Relaxed structures from a DFT study of a Si vacancy near the interface of SiO2 on Si0.75Ge0.25(110) strained to Si

They can include metastable forms and reference structures, such as a clean host or a free molecule. Learned potentials proposed many of the starting structures, and made any amorphous part.

A periodic cell (Ge24H6O73Si127, charge -2), relaxed in r2SCAN:
230
Lattice="10.8886 0 0 0 11.5491 0 -0.1192 0.8476 31.2664" pbc="T T T"
Si 1.505 0.313 0.602
Si 1.495 4.076 0.552
Si 7.982 6.087 0.642
Si 1.47 7.895 0.624
Si 7.939 2.164 0.676
Si 2.855 6.017 0.68
Si 2.742 9.875 0.687
Si 2.89 2.199 0.807
Si 6.696 4.143 0.846
Si 6.725 8.046 0.829
Si 8.09 9.95 0.797
Si 6.64 0.221 0.887
Si 0.022 0.3 2.489
Si 9.516 2.201 2.463
Si 0.027 4.125 2.459
Si 9.514 6.033 2.461
Ge 0.041 7.955 2.555
Si 9.557 9.924 2.607
Si 4.029 6.056 2.706
Si 3.999 9.905 2.68
Si 5.354 0.247 2.8
Si 4.057 2.183 2.802
Ge 5.405 4.132 2.804
Ge 5.41 8 2.775
Si 1.259 0.275 4.527
Si 8.181 2.199 4.461
Si 1.305 4.168 4.484
Si 8.223 6.053 4.484
Si 6.808 0.293 4.616
Si 6.878 4.138 4.635
Si 2.686 6.057 4.6
Si 1.318 7.953 4.598
Si 6.844 7.953 4.648
Ge 2.666 9.908 4.624
Ge 8.209 9.908 4.591
Ge 2.629 2.206 4.653
Si -0.008 0.255 6.496
Ge 9.495 2.179 6.467
Ge 0.006 4.162 6.486
Si 5.498 4.157 6.527
Si 4.109 6.056 6.487
Si 9.523 6.101 6.452
Si 0.002 7.992 6.537
Si 5.463 7.984 6.544
Si 4.11 9.909 6.545
Si 5.487 0.267 6.555
Ge 4.106 2.219 6.584
Si 9.54 9.901 6.567
Si 6.813 4.119 8.449
Ge 8.158 6.084 8.408
Ge 1.381 0.278 8.458
Si 6.825 0.278 8.477
Si 2.739 2.231 8.524
Si 8.159 2.202 8.451
Si 1.373 4.121 8.464
Ge 2.75 6.068 8.453
Si 1.373 8.015 8.458
Si 6.778 8.027 8.491
Si 2.778 9.89 8.485
Si 8.181 9.915 8.484
Si 0.013 0.284 10.432
Si 4.066 2.213 10.446
Si 9.54 2.198 10.365
Si 0.025 4.106 10.386
Ge 5.455 4.149 10.396
Si 4.119 6.111 10.396
Ge 9.587 6.089 10.378
Si 0.061 8.048 10.415
Si 5.47 8.015 10.439
Si 9.55 9.92 10.402
Ge 5.462 11.824 10.44
Si 4.07 9.888 10.455
Si 8.183 2.205 12.283
Si 1.372 4.122 12.315
Si 6.856 4.114 12.307
Ge 2.712 6.097 12.308
Si 2.727 2.207 12.365
Ge 8.185 6.095 12.361
Si 6.768 8.019 12.398
Si 1.367 8.058 12.382
Si 2.767 9.935 12.424
Ge 8.234 9.892 12.398
Si 1.38 11.833 12.37
Si 6.839 11.839 12.399
Ge 9.531 2.273 14.242
Si 5.478 4.115 14.171
Ge 4.17 6.107 14.24
Si 4.099 2.204 14.273
Si 0.056 4.183 14.252
Si 9.62 6.109 14.267
Si 5.461 11.853 14.304
Si 0.134 7.973 14.386
Si 5.523 8.071 14.385
Si 4.079 9.942 14.406
Si 9.578 9.857 14.396
Ge 0.028 11.82 14.365
Si 1.499 4.097 16.11
Si 6.745 4.285 16.11
Ge 8.126 6.216 16.102
Si 2.775 2.14 16.223
Ge 8.139 2.313 16.231
Si 8.06 9.871 16.192
Si 6.803 11.856 16.233
Si 3.04 5.846 16.314
Ge 1.593 7.915 16.399
Si 1.354 11.832 16.365
Si 6.581 8.055 16.483
Si 2.833 9.99 16.461
Si 4.889 4.693 17.515
Si 9.564 6.025 17.983
Si 4.224 2.42 18.059
Si 0.273 4.289 18.076
Si 9.434 9.986 18.076
Si 5.432 11.861 18.146
Si 9.588 2.487 18.157
Si 10.785 8.019 18.157
Si 10.743 11.926 18.256
Si 3.975 10.04 18.581
O 8.389 2.946 19.237
H 3.33 2.468 19.259
O 8.541 5.674 19.257
O 1.343 4.5 19.355
O 6.482 11.714 19.446
O 8.568 10.016 19.495
Si 5.298 5.54 19.616
O 0.566 11.752 19.743
O 2.992 10.798 19.766
Si 8.017 4.33 19.991
O 5.8 7.043 20.033
O 3.793 5.383 20.219
O 6.424 4.506 20.26
Si 7.375 10.708 20.324
Si 0.529 7.912 20.39
Si 2.21 5.261 20.496
Si 1.617 10.842 20.58
O 1.598 6.727 20.758
O 1.092 9.346 20.901
O 6.587 9.458 21.017
H 10.2 7.646 21.187
Si 5.963 8 21.31
O 8.827 4.211 21.384
O 7.988 11.672 21.494
O 2.163 4.391 21.877
O 4.532 8.248 22.05
O 1.687 11.492 22.067
O 6.851 7.188 22.438
O 4.778 3.963 22.544
O 3.032 2.034 22.737
O 6.538 2.015 22.812
Si 3.205 3.637 22.831
Si 7.613 0.809 22.895
Si 8.805 4.672 22.906
O 9.166 6.253 23.07
Si 1.953 0.961 23.267
Si 6.028 3.419 23.429
O 7.306 4.409 23.503
O 8.946 1.349 23.626
Si 8.014 7.288 23.555
Si 4.376 8.349 23.645
O 9.925 3.818 23.679
O 8.31 8.89 23.722
O 0.624 1.73 23.772
O 6.934 11.22 23.805
O 3.099 9.243 24.031
Si 10.093 2.307 24.222
O 4.117 6.859 24.257
O 5.71 8.999 24.317
H 0.262 9.567 24.312
O 2.918 4.023 24.39
Si 7.129 9.767 24.442
O 2.528 11.714 24.561
O 5.415 3.286 24.948
O 7.76 6.812 25.105
O 0.727 9.797 25.12
Si 2.297 10.192 25.063
Si 3.996 3.775 25.578
O 9.95 2.402 25.84
Si 3.635 6.656 25.791
O 2.028 6.858 25.909
O 7.513 9.998 25.998
O 10.273 7.054 26.094
O 4.115 5.207 26.34
Si 8.786 6.423 26.3
O 8.985 4.818 26.373
H 6.487 0.736 26.535
O 3.447 2.638 26.577
O 4.365 7.824 26.628
O 2.849 10.001 26.577
Si 0.777 7.001 26.918
Si 9.391 3.379 26.994
Si 6.693 10.931 27.05
Si 4.041 9.233 27.349
O 5.286 10.231 27.344
O 1.42 1.301 27.749
O 8.069 2.753 27.69
O 8.164 7.027 27.662
Si 2.697 2.27 27.946
O 0.808 5.757 27.933
O 0.956 8.288 27.865
O 10.462 3.535 28.204
O 7.483 10.983 28.459
O 9.899 12.061 28.528
O 2.175 3.634 28.657
O 9.659 9.466 28.71
Si 0.771 4.428 28.817
O 3.72 1.467 28.916
O 3.79 8.809 28.896
Si 0.578 12.128 28.925
Si 7.423 3.351 29.043
O 7.393 4.949 28.954
Si 7.44 6.548 29.013
Si 0.335 9.186 29.033
O 5.891 2.87 29.12
O 5.929 7.137 29.089
O 1.118 10.608 29.085
Si 8.943 10.871 29.088
Si 4.766 7.953 29.874
Si 4.784 2.073 29.968
O 8.294 2.9 30.341
O 8.335 6.987 30.301
O 0.716 1.336 30.353
O 0.544 4.793 30.378
O 0.469 8.527 30.502
O 3.823 6.92 30.689
O 8.881 10.968 30.695
O 5.519 0.921 30.823
H 3.561 10.747 30.808
O 3.985 3.08 30.943
O 5.518 8.996 30.851
H 5.625 5.019 30.977

A periodic cell (Ge24H6O73Si127, charge -2), relaxed in r2SCAN:
230
Lattice="10.8886 0 0 0 11.5491 0 -0.1192 0.8476 31.2664" pbc="T T T"
Si 1.488 4.099 0.543
Si 1.493 0.328 0.615
Si 7.979 6.103 0.618
Si 1.476 7.909 0.64
Si 7.937 2.178 0.655
Si 2.86 6.035 0.684
Si 2.739 9.895 0.702
Si 2.885 2.218 0.793
Si 6.697 4.158 0.844
Si 6.712 8.053 0.831
Si 8.073 9.955 0.803
Si 6.631 0.237 0.866
Si 0.019 0.322 2.508
Si 9.51 2.223 2.465
Si 0.029 4.145 2.465
Si 9.507 6.051 2.456
Ge 0.035 7.974 2.564
Si 9.55 9.946 2.614
Si 4.036 6.063 2.716
Si 4.003 9.924 2.692
Si 5.361 0.269 2.797
Si 4.057 2.204 2.796
Ge 5.421 4.145 2.82
Ge 5.409 8.011 2.787
Si 1.264 0.298 4.545
Si 8.189 2.221 4.48
Si 1.308 4.188 4.499
Si 8.229 6.072 4.496
Si 6.811 0.317 4.626
Si 2.694 6.074 4.619
Si 1.323 7.971 4.611
Ge 2.671 9.929 4.641
Ge 8.212 9.929 4.606
Ge 2.64 2.228 4.663
Si 6.882 4.158 4.667
Si 6.847 7.972 4.662
Si 0.002 0.28 6.521
Ge 9.502 2.204 6.495
Ge 0.019 4.185 6.513
Si 4.114 6.078 6.523
Si 9.531 6.121 6.471
Si 5.498 0.291 6.575
Ge 4.115 2.243 6.606
Si 5.509 4.181 6.572
Si 0.014 8.012 6.559
Si 5.472 8.006 6.566
Si 4.118 9.933 6.566
Si 9.55 9.923 6.584
Ge 8.173 6.103 8.438
Ge 1.393 0.309 8.484
Si 6.839 0.306 8.504
Si 8.173 2.233 8.491
Si 1.386 4.149 8.5
Si 6.818 4.145 8.512
Ge 2.771 6.092 8.508
Si 1.387 8.037 8.488
Si 6.793 8.047 8.514
Si 2.792 9.917 8.514
Si 8.196 9.938 8.507
Si 2.755 2.261 8.554
Si 9.547 2.239 10.417
Si 0.051 4.136 10.436
Ge 9.601 6.108 10.415
Si 0.078 8.066 10.448
Si 9.575 9.95 10.422
Si 0.026 0.321 10.46
Ge 5.478 0.313 10.474
Si 4.076 2.245 10.488
Ge 5.476 4.175 10.489
Si 4.132 6.135 10.475
Si 5.493 8.035 10.471
Si 4.097 9.911 10.481
Si 6.863 0.344 12.434
Si 2.747 2.235 12.419
Si 8.216 2.266 12.364
Si 1.397 4.155 12.378
Si 6.847 4.157 12.445
Ge 2.755 6.12 12.425
Ge 8.21 6.111 12.41
Si 1.378 8.071 12.423
Si 6.814 8.051 12.417
Si 2.781 9.948 12.438
Ge 8.245 9.947 12.402
Si 1.407 11.852 12.386
Si 4.135 2.231 14.325
Ge 9.619 2.311 14.304
Si 9.623 6.111 14.33
Si 5.481 11.87 14.338
Si 0.156 4.246 14.365
Si 5.481 4.151 14.362
Ge 4.191 6.173 14.415
Si 0.065 8.025 14.381
Si 5.564 8.102 14.389
Si 9.556 9.907 14.408
Si 4.11 9.954 14.405
Ge 0.072 11.839 14.381
Si 1.707 4.313 16.211
Ge 8.11 6.157 16.166
Si 8.052 9.85 16.222
Ge 8.216 2.231 16.283
Si 2.851 2.264 16.284
Si 6.806 4.171 16.293
Si 6.796 11.824 16.283
Si 1.452 11.913 16.339
Ge 1.455 8.046 16.369
Si 2.826 10.021 16.419
Si 3.074 6.258 16.538
Si 6.59 8.012 16.489
Si 0.297 4.265 18.017
Si 9.572 5.965 18.008
Si 9.793 2.359 18.096
Si 9.444 9.967 18.081
Si 4.208 2.233 18.212
Si 10.738 8.001 18.199
Si 5.4 11.693 18.193
Si -0.011 11.826 18.205
Si 5.548 4.212 18.314
Si 3.963 9.808 18.517
Si 4.509 6.341 18.733
O 8.684 5.486 19.34
H 3.243 2.244 19.36
O 8.871 2.735 19.415
O 1.112 4.434 19.466
O 8.596 10.064 19.502
O 6.429 11.636 19.503
O 6.55 3.939 19.612
O 3.211 6.071 19.712
O 0.702 11.644 19.688
O 5.589 7.043 19.841
O 3.028 10.463 19.79
Si 8.12 4.077 19.913
Si 1.949 5.414 20.445
Si 7.363 10.642 20.351
Si 0.259 7.953 20.488
Si 1.665 10.711 20.596
O 6.575 9.343 20.938
O 1.02 6.606 21.022
O 0.998 9.298 21.031
H 9.81 7.935 21.117
Si 5.881 7.896 21.177
O 8.391 4.067 21.485
O 7.95 11.587 21.542
O 2.442 4.534 21.713
O 4.49 8.181 21.987
O 1.807 11.47 22.023
O 6.805 7.07 22.287
O 4.912 3.949 22.545
O 3.033 2.099 22.613
Si 3.312 3.688 22.735
Si 7.628 0.739 22.947
O 6.563 1.952 22.908
Si 8.725 4.577 22.942
O 9.11 6.156 22.996
Si 2.027 0.983 23.198
Si 7.958 7.216 23.429
Si 6.059 3.352 23.532
O 9.956 3.736 23.544
O 8.99 1.256 23.643
Si 4.356 8.31 23.581
O 8.268 8.818 23.575
O 0.668 1.681 23.737
O 7.342 4.31 23.772
O 6.943 11.156 23.86
O 3.119 9.255 23.977
Si 10.132 2.259 24.181
O 4.062 6.839 24.217
O 5.712 8.911 24.245
H 0.335 9.651 24.183
O 2.931 4.05 24.283
Si 7.134 9.664 24.397
O 2.654 11.759 24.488
O 5.336 3.202 24.994
O 7.745 6.814 25.021
O 0.756 9.922 25.002
Si 2.345 10.246 24.992
Si 3.917 3.769 25.542
O 9.978 2.441 25.795
Si 3.583 6.653 25.752
O 1.976 6.859 25.866
O 7.541 9.828 25.96
O 10.238 7.109 26.088
Si 8.754 6.451 26.241
O 9 4.849 26.321
O 4.049 5.2 26.304
O 3.287 2.665 26.527
O 2.846 10.026 26.522
H 6.675 12.192 26.466
O 4.315 7.815 26.597
Si 9.394 3.41 26.949
Si 0.749 7.025 26.898
Si 6.757 10.828 26.983
O 5.29 10.233 27.215
Si 4.036 9.248 27.291
O 8.101 7.031 27.603
O 8.071 2.785 27.651
O 1.367 1.316 27.78
O 0.985 8.308 27.843
Si 2.639 2.294 27.943
O 0.777 5.786 27.922
O 10.442 3.565 28.183
O 7.481 10.844 28.43
O 9.863 12.026 28.54
O 2.141 3.655 28.677
O 9.683 9.422 28.723
Si 0.741 4.46 28.813
O 3.711 1.508 28.875
O 7.382 4.966 28.941
O 3.817 8.869 28.857
Si 0.538 12.125 28.95
Si 7.426 3.368 29.014
Si 7.417 6.566 28.98
Si 0.366 9.179 29.034
O 5.895 2.88 29.097
O 5.908 7.155 29.074
O 1.115 10.617 29.102
Si 8.932 10.809 29.088
Si 4.777 2.093 29.94
Si 4.755 7.992 29.852
O 8.293 2.917 30.319
O 8.315 7.013 30.269
O 0.666 1.331 30.381
O 0.518 4.83 30.376
O 0.513 8.512 30.499
O 3.793 6.972 30.666
O 8.854 10.928 30.692
O 5.508 0.94 30.803
O 5.511 9.015 30.848
H 3.556 10.766 30.822
O 3.978 3.092 30.926
H 5.602 5.04 30.995

A periodic cell (Ge24H6O73Si127, charge -2), relaxed in r2SCAN:
230
Lattice="10.8886 0 0 0 11.5491 0 -0.1192 0.8476 31.2664" pbc="T T T"
Si 1.487 4.067 0.546
Si 1.502 0.31 0.594
Si 7.976 6.087 0.648
Si 1.471 7.893 0.617
Si 7.935 2.164 0.676
Si 2.849 6.009 0.674
Si 2.74 9.874 0.681
Si 2.885 2.196 0.806
Si 6.691 4.142 0.842
Si 6.721 8.048 0.824
Si 8.09 9.951 0.794
Si 6.637 0.22 0.882
Si 0.017 0.301 2.48
Si 9.513 2.203 2.461
Si 0.022 4.127 2.454
Si 9.511 6.036 2.461
Ge 0.038 7.958 2.547
Si 9.552 9.926 2.606
Si 4.023 6.057 2.699
Si 3.994 9.908 2.674
Si 5.351 0.249 2.795
Si 4.054 2.184 2.798
Ge 5.398 4.134 2.796
Ge 5.404 8.002 2.768
Si 1.254 0.28 4.518
Si 8.176 2.203 4.456
Si 1.3 4.174 4.478
Si 8.219 6.059 4.481
Si 6.804 0.298 4.612
Ge 2.623 2.211 4.647
Si 6.873 4.143 4.623
Si 2.68 6.064 4.591
Si 1.313 7.96 4.591
Si 6.838 7.958 4.641
Ge 2.661 9.914 4.618
Ge 8.203 9.913 4.587
Si 9.519 6.111 6.448
Si -0.012 0.263 6.488
Si 5.481 0.277 6.55
Ge 9.491 2.188 6.46
Ge 0.001 4.171 6.48
Si 5.493 4.166 6.51
Si 4.104 6.065 6.476
Si -0.004 8.002 6.529
Si 5.458 7.993 6.535
Si 4.105 9.919 6.538
Ge 4.101 2.228 6.578
Si 9.535 9.911 6.561
Ge 1.377 0.29 8.449
Si 8.155 2.215 8.443
Si 6.811 4.132 8.425
Ge 2.744 6.081 8.439
Ge 8.154 6.097 8.403
Si 1.368 8.029 8.448
Si 6.818 0.292 8.473
Si 2.733 2.244 8.518
Si 1.367 4.134 8.458
Si 6.774 8.04 8.479
Si 2.773 9.903 8.477
Si 8.174 9.929 8.475
Si 0.009 0.3 10.422
Ge 5.454 0.292 10.436
Si 4.061 2.233 10.439
Si 9.537 2.213 10.357
Si 0.019 4.124 10.381
Ge 5.451 4.166 10.362
Si 4.115 6.128 10.376
Ge 9.582 6.108 10.377
Si 5.467 8.032 10.426
Si 0.054 8.067 10.403
Si 4.066 9.903 10.447
Si 9.543 9.939 10.392
Si 8.18 2.219 12.273
Si 1.364 4.146 12.312
Si 6.857 4.131 12.261
Ge 2.706 6.122 12.283
Si 2.72 2.23 12.358
Ge 8.177 6.117 12.36
Si 6.762 8.043 12.388
Si 1.359 8.079 12.369
Ge 8.233 9.916 12.391
Si 2.762 9.956 12.416
Si 1.382 11.856 12.356
Si 6.832 11.859 12.395
Si 5.466 4.134 14.101
Ge 9.53 2.283 14.233
Si 0.034 4.204 14.245
Ge 4.166 6.133 14.208
Si 4.091 2.229 14.267
Si 9.595 6.132 14.282
Si 5.459 11.881 14.307
Si 0.121 7.992 14.371
Si 5.518 8.105 14.376
Si 9.595 9.897 14.381
Si 4.072 9.974 14.4
Ge 0.055 11.854 14.364
Si 6.733 4.277 16.024
Si 1.468 4.114 16.104
Ge 8.089 6.237 16.121
Si 2.798 2.188 16.246
Ge 8.142 2.338 16.225
Si 8.084 9.923 16.168
Si 6.798 11.887 16.245
Si 3.006 5.852 16.26
Ge 1.592 7.935 16.366
Si 1.363 11.878 16.386
Si 6.594 8.134 16.462
Si 2.825 10.009 16.454
Si 4.885 4.718 17.422
Si 9.559 6.085 17.994
Si 4.245 2.465 18.117
Si 0.283 4.352 18.098
Si 10.807 8.06 18.133
Si 9.448 10.022 18.063
Si 9.556 2.57 18.182
Si 5.418 11.851 18.163
Si 10.722 11.989 18.277
O 5.547 5.887 18.405
Si 3.955 10.018 18.585
O 8.323 3.084 19.216
H 3.313 2.491 19.291
O 1.406 4.585 19.337
O 8.572 5.798 19.316
O 8.582 9.995 19.481
O 6.463 11.642 19.462
O 2.953 10.784 19.751
O 0.552 11.81 19.762
Si 8.045 4.452 20.045
Si 5.417 5.898 20.009
O 3.855 5.484 20.245
Si 7.349 10.605 20.314
Si 0.523 7.935 20.378
O 6.492 4.716 20.467
Si 2.261 5.332 20.499
Si 1.589 10.866 20.58
O 1.631 6.79 20.766
O 6.587 9.283 20.91
O 1.02 9.386 20.907
H 10.193 7.618 21.152
Si 5.908 7.857 21.305
O 8.93 4.245 21.384
O 7.923 11.543 21.526
O 2.206 4.433 21.862
O 4.506 8.249 22.063
O 1.699 11.501 22.071
O 4.799 3.957 22.539
O 6.809 7.141 22.505
O 3.023 2.054 22.729
O 6.529 1.979 22.794
Si 3.222 3.653 22.824
Si 7.605 0.771 22.893
Si 8.847 4.668 22.918
O 9.167 6.256 23.103
Si 1.966 0.967 23.272
Si 6.048 3.394 23.416
O 8.962 1.353 23.548
O 7.346 4.36 23.487
Si 7.996 7.268 23.591
O 9.962 3.816 23.7
Si 4.358 8.352 23.658
O 8.281 8.873 23.744
O 0.633 1.713 23.8
O 6.957 11.231 23.884
O 3.067 9.227 24.044
Si 10.092 2.29 24.213
O 4.117 6.858 24.266
O 5.681 9.023 24.329
H 0.261 9.59 24.324
O 2.94 4.036 24.384
Si 7.115 9.756 24.479
O 2.564 11.718 24.555
O 5.433 3.276 24.937
O 7.745 6.79 25.137
O 0.715 9.85 25.129
Si 2.296 10.205 25.071
Si 4.017 3.772 25.572
O 9.902 2.363 25.828
Si 3.642 6.648 25.801
O 2.032 6.831 25.925
O 7.492 9.952 26.041
O 10.275 7.041 26.089
O 4.14 5.201 26.341
Si 8.792 6.406 26.315
O 8.991 4.801 26.378
H 6.496 12.263 26.548
O 3.457 2.635 26.565
O 4.361 7.826 26.634
O 2.846 10.006 26.585
Si 0.775 6.986 26.922
Si 9.382 3.354 26.99
Si 6.686 10.914 27.079
Si 4.03 9.231 27.362
O 5.271 10.233 27.381
O 1.426 1.295 27.734
O 8.06 2.743 27.696
O 8.185 7.019 27.679
Si 2.701 2.267 27.933
O 0.783 5.75 27.945
O 0.954 8.282 27.858
O 10.468 3.505 28.187
O 7.48 10.977 28.484
O 9.901 12.057 28.523
O 2.176 3.631 28.639
O 9.659 9.464 28.709
Si 0.764 4.409 28.811
O 3.721 1.466 28.907
O 3.773 8.792 28.904
Si 0.582 12.125 28.913
Si 7.418 3.349 29.047
O 7.394 4.946 28.957
Si 7.443 6.545 29.022
Si 0.337 9.182 29.026
O 5.885 2.875 29.123
O 5.932 7.136 29.087
O 1.121 10.604 29.074
Si 8.948 10.869 29.095
Si 4.763 7.943 29.875
Si 4.778 2.073 29.965
O 0.724 1.335 30.339
O 8.293 2.896 30.342
O 8.335 6.985 30.31
O 0.536 4.765 30.374
O 0.471 8.524 30.494
O 3.827 6.905 30.692
O 8.898 10.969 30.703
O 5.514 0.921 30.821
O 5.512 8.993 30.847
H 3.559 10.749 30.803
O 3.975 3.079 30.937
H 5.626 5.017 30.969

A periodic cell (Ge24H6O73Si127, charge -1, net moment 1 μB), relaxed in r2SCAN:
230
Lattice="10.8886 0 0 0 11.5491 0 -0.1192 0.8476 31.2664" pbc="T T T"
Si 1.519 0.318 0.616
Si 7.954 2.156 0.595
Si 1.498 4.088 0.556
Si 7.992 6.081 0.56
Si 1.49 7.894 0.594
Si 2.864 6.015 0.696
Si 2.754 9.876 0.688
Si 6.635 0.219 0.805
Si 2.909 2.21 0.776
Si 6.716 4.134 0.803
Si 6.731 8.024 0.823
Si 8.082 9.935 0.789
Si 9.515 2.171 2.433
Si 9.517 6.004 2.417
Si 0.032 0.276 2.499
Si 0.031 4.094 2.458
Ge 0.041 7.931 2.523
Si 9.556 9.903 2.605
Si 4.056 6.021 2.712
Si 4.02 9.879 2.68
Si 5.381 0.224 2.758
Si 4.082 2.162 2.775
Ge 5.446 4.103 2.789
Ge 5.429 7.967 2.782
Si 1.28 0.231 4.535
Si 8.198 2.149 4.455
Si 1.319 4.117 4.483
Si 8.244 6.007 4.47
Si 6.82 0.246 4.601
Ge 2.658 2.161 4.64
Si 6.899 4.09 4.642
Si 2.703 6.005 4.603
Si 1.333 7.905 4.579
Ge 2.687 9.86 4.631
Ge 8.226 9.862 4.602
Si 6.863 7.905 4.657
Si 9.546 6.033 6.449
Si 0.019 0.189 6.513
Ge 9.514 2.11 6.473
Ge 0.028 4.092 6.492
Si 5.523 4.089 6.548
Si 4.126 5.986 6.502
Si 0.029 7.923 6.538
Si 5.507 0.197 6.554
Ge 4.128 2.151 6.587
Si 5.484 7.913 6.559
Si 4.127 9.839 6.566
Si 9.565 9.834 6.579
Ge 8.188 5.992 8.42
Si 2.767 2.147 8.537
Si 8.184 2.113 8.47
Si 1.395 4.031 8.475
Si 6.836 4.03 8.487
Ge 2.78 5.974 8.481
Si 1.398 7.923 8.475
Si 6.808 7.935 8.507
Si 2.802 9.8 8.522
Si 8.209 9.826 8.504
Ge 1.407 11.743 8.48
Si 6.847 11.738 8.487
Si 9.557 2.092 10.4
Si 0.055 3.994 10.405
Si 4.15 5.996 10.435
Ge 9.615 5.975 10.401
Si 0.089 7.935 10.44
Si 9.581 9.814 10.429
Si 4.088 2.111 10.472
Ge 5.5 4.035 10.468
Si 5.507 7.899 10.464
Si 4.107 9.77 10.502
Si 0.042 11.727 10.459
Ge 5.481 11.721 10.456
Si 8.227 2.073 12.349
Si 1.399 3.996 12.339
Si 2.756 2.079 12.402
Si 6.879 3.988 12.422
Ge 2.755 5.963 12.36
Ge 8.226 5.959 12.4
Si 1.389 7.922 12.42
Si 6.825 7.891 12.414
Ge 8.254 9.791 12.42
Si 1.431 11.687 12.387
Si 6.855 11.721 12.419
Si 2.804 9.79 12.485
Si 4.143 2.058 14.309
Ge 9.648 2.07 14.277
Si 0.095 4.039 14.283
Si 5.5 3.97 14.325
Ge 4.199 5.986 14.321
Si 9.625 5.955 14.333
Si 5.488 11.699 14.339
Si 0.076 7.875 14.384
Si 5.578 7.919 14.394
Si 9.557 9.738 14.441
Ge 0.149 11.614 14.415
Si 4.138 9.767 14.485
Si 1.572 3.999 16.113
Si 6.851 3.979 16.234
Ge 8.119 5.995 16.18
Si 2.851 2.036 16.263
Ge 8.278 2.06 16.266
Si 2.87 5.924 16.285
Si 8.076 9.691 16.294
Si 6.844 11.671 16.253
Ge 1.425 7.855 16.41
Si 1.54 11.637 16.414
Si 6.593 7.834 16.5
Si 2.966 9.7 16.626
Si 0.275 4.156 17.994
Si 9.567 5.866 18.033
Si 9.789 2.251 18.135
Si 4.199 2.064 18.19
Si 5.543 3.996 18.184
Si 4.271 5.965 18.162
Si 9.436 9.901 18.195
Si 10.71 7.909 18.253
Si 0.047 11.721 18.261
Si 5.607 11.71 18.257
Si 4.285 9.831 18.844
H 3.286 2.077 19.375
O 8.793 2.658 19.389
O 1.186 4.371 19.369
O 8.684 5.4 19.366
O 6.487 3.947 19.549
O 3.306 5.98 19.525
O 6.713 11.926 19.472
O 8.599 10.068 19.64
O 5.122 8.621 19.702
O 0.864 11.563 19.691
Si 8.057 4.003 19.902
O 3.232 10.456 19.952
Si 2.047 5.356 20.321
Si 0.374 7.912 20.51
Si 7.549 10.973 20.469
Si 1.797 10.685 20.676
O 1.164 6.555 20.946
O 1.182 9.234 21.003
H 9.974 7.927 21.222
Si 5.695 8.637 21.253
O 6.57 9.992 21.315
O 8.289 3.98 21.484
O 2.523 4.482 21.585
O 8.231 11.95 21.565
O 6.617 7.495 22.084
O 4.346 8.705 22.145
O 1.859 11.478 22.084
O 4.938 4.032 22.528
O 3.119 2.107 22.591
Si 3.354 3.706 22.685
O 8.848 6.287 22.715
O 6.56 2.051 22.925
Si 8.642 4.682 22.867
Si 7.734 0.95 23
Si 2.035 1.075 23.202
Si 7.795 7.391 23.268
O 9.96 3.99 23.494
O 8.211 8.946 23.537
O 0.688 1.896 23.584
Si 6.052 3.442 23.55
Si 4.278 8.589 23.746
O 9.001 1.539 23.78
O 7.32 4.415 23.781
O 7.072 11.314 23.848
Si 10.213 2.522 24.154
O 2.913 4.109 24.206
O 4.033 7.044 24.206
O 3.003 9.412 24.26
O 5.676 9.156 24.354
Si 7.155 9.831 24.415
O 2.581 11.957 24.583
O 7.695 6.914 24.876
O 5.305 3.298 24.996
O 0.663 10.36 25.184
Si 2.274 10.495 25.21
H 0.209 9.525 25.312
Si 3.867 3.861 25.501
Si 3.479 6.755 25.707
O 10.173 2.707 25.77
O 1.858 6.874 25.772
O 7.592 9.969 25.972
Si 8.662 6.565 26.147
O 10.161 7.238 26.063
O 3.982 5.308 26.229
O 8.953 4.974 26.271
O 3.226 2.774 26.493
H 6.506 12.216 26.539
O 4.115 7.911 26.621
O 2.88 10.288 26.706
Si 9.414 3.559 26.914
Si 0.684 7.082 26.86
Si 6.742 10.864 27.045
O 5.362 10.118 27.34
Si 3.985 9.322 27.391
O 7.973 7.112 27.507
O 8.102 2.846 27.562
O 0.982 8.414 27.728
O 1.344 1.4 27.779
Si 2.612 2.386 27.921
O 0.736 5.902 27.942
O 10.393 3.71 28.201
O 7.503 10.928 28.467
O 9.872 12.078 28.56
O 2.116 3.749 28.655
O 9.704 9.466 28.69
O 3.702 1.586 28.819
Si 0.723 4.56 28.822
Si 7.444 3.392 28.943
O 7.385 4.993 28.866
Si 7.369 6.595 28.912
O 3.751 8.882 28.937
O 5.917 2.892 29.041
O 5.85 7.15 29.041
Si 0.392 9.228 28.987
Si 0.549 12.178 28.951
O 1.13 10.668 29.088
Si 8.961 10.847 29.1
Si 4.788 2.122 29.891
Si 4.729 7.976 29.87
O 8.282 7.036 30.197
O 8.302 2.932 30.254
O 0.689 1.361 30.39
O 0.521 4.891 30.392
O 0.573 8.504 30.42
O 5.505 0.948 30.743
O 3.8 6.927 30.681
O 8.91 10.907 30.708
H 3.586 10.764 30.821
O 3.994 3.105 30.899
O 5.512 8.986 30.858
H 5.617 5.012 30.957
